DFT results

Q: What does HSE06 on r2SCAN geometries give for an In atom (bonded to 5 O at 2.05 to 2.20 Å) in amorphous In-Zn oxide (In:Zn = 2:1) (defect-free, quenched sample 2) (remark: such values missed their lab check, which had only other elements; a learned potential made the glass)?
A: The quadrupole coupling C_Q of ¹¹⁵In is 332 MHz.